Computed values

Sn5CdSe6 (C2/m) | r²SCAN | average nearest-neighbor distance at the 6-coordinate Cd site: 2.894 Å
Cu2CdSiO4 (C2/m) | r²SCAN | average nearest-neighbor distance at the 6-coordinate Cd site: 2.280 Å
Ba2SrCdS4 (P2/m) | r²SCAN | average nearest-neighbor distance at the 6-coordinate Cd site: 2.910 Å
CdPb2SnTe4 (P2/m) | r²SCAN | average nearest-neighbor distance at the 6-coordinate Cd site: 3.098 Å
PbCd5Se6 (C2/m) | r²SCAN | average nearest-neighbor distance at the 6-coordinate Cd site: 2.862 Å
Cd6S3SeTe2 (C2/m) | GGA-PBEsol | average nearest-neighbor distance at the 6-coordinate Cd site: 2.828 Å
Cd4SSe2Te (P2/m) | r²SCAN | average nearest-neighbor distance at the 6-coordinate Cd site: 2.870 Å
CdThBr6 (C2/m) | r²SCAN+D3(BJ) | average nearest-neighbor distance at the 6-coordinate Cd site: 2.785 Å